Calculated properties

Crystal, Symmetry, Case, Method, Remark, Result, observed
TiHfPb2O6, Pmm2, -, rVV10+U, doubtful, mh* (harmonic average over directions) 0.546 m0, -
WSSe, Cm, -, PBE+D3(BJ), -, mh* (harmonic average over directions) 0.747 m0, -
AlGaB2N4, P3m1, -, DFT-PBEsol, -, mh* (harmonic average over directions) 0.814 m0; Hill-averaged shear modulus GH 139.8 GPa; Hill Young's modulus EH 353.4 GPa; C11 417.1 GPa; C12 162.8 GPa, -
Li2NaF3, P2/m, (010) plane strained biaxially by -0.5%, DFT-PBEsol, doubtful, mh* (harmonic average over directions) 2.507 m0, -
HfZrPb2O6, P4/mmm, -, DFT-PBE, doubtful, mh* (harmonic average over directions) 0.450 m0, -
MgSnO2, P4mm, -, rVV10, -, mh* (harmonic average over directions) 1.730 m0, -
TiSiC2, P63mc, -, GLLB-SC, -, mh* (harmonic average over directions) 0.939 m0, -
Na5InSe2S2, P21, +1% uniaxial strain along [001], DFT (LDA), -, mh* (harmonic average over directions) 0.515 m0, -
Ga3AsP2O12, C2, (001) plane strained biaxially by -0.8%, DFT-PBEsol, doubtful, mh* (harmonic average over directions) 3.447 m0, -
Cd3SeTe2, Imm2, +3.6% [010]/[100] shear strain, PBE+D3(BJ), -, mh* (harmonic average over directions) 0.148 m0, -
zinc silicon nitride, P3m1, -, WC, -, mh* (harmonic average over directions) 0.590 m0, -
AlInO3, R3c, (0001) plane strained biaxially by +2%, PW91, -, mh* (harmonic average over directions) 2.059 m0, -
Sc2InAl2N5, Immm, -1.5% uniaxial strain along [100], DFT-PBEsol, -, mh* (harmonic average over directions) 0.504 m0; E_strained − E_unstrained 3.198 meV per atom; uniaxial tensile stress (negative in compression) -6.419 GPa, -
TaVO5, P21/m, -, optB88-vdW, doubtful: the cell's symmetry or starting geometry may have kept it from a lower structure, mh* (harmonic average over directions) 2.668 m0, -
Cd2ZnF6, P-3m1, -, LDA (VWN), doubtful, mh* (harmonic average over directions) 3.822 m0, -
Pb2HfSnO6, Pmm2, -, DFT-r2SCAN, -, mh* (harmonic average over directions) 0.674 m0, -
PtSnS4, P2/m, -, GLLB-SC, -, mh* (harmonic average over directions) 0.530 m0, -
ScGaO3, Cm, using the GaAlO3 cell parameters, DFT-PBEsol, -, mh* (harmonic average over directions) 1.855 m0, -
ordered Zr0.25Ti0.75O2, Cmmm, "under biaxial strain of -2.4% in the (010) plane, other dimensions fixed", vdW-DF, -, mh* (harmonic average over directions) 2.550 m0, -
15R-SiC, R3m, +0.5% biaxial strain in the (0001) plane, GFN1-xTB (tight binding), -, mh* (harmonic average over directions) 0.879 m0; E_strained − E_unstrained 0.860 meV per atom; mean biaxial stress (tension positive) 2.417 GPa, "unstrained SiC (6H, P63mc): hole mass 1 m_e"
silver metaantimonate, R-3, using the NaSbO3 cell parameters, DFT-r2SCAN, doubtful, mh* (harmonic average over directions) 2.203 m0, -
thenardite (disodium sulfate), -, (001) plane strained biaxially by +1.5%, WC, doubtful, mh* (harmonic average over directions) 5.804 m0, -
PbCu2GeS4, I-4, "under biaxial strain of +2.4% in the (001) plane, other dimensions fixed", DFT-r2SCAN, -, mh* (harmonic average over directions) 0.866 m0; E_strained − E_unstrained 9.929 meV per atom; mean biaxial stress (tension positive) 2.879 GPa, -
Zr2BiNaO6, P4mm, -, DFT-PBEsol, doubtful, mh* (harmonic average over directions) 1.855 m0, -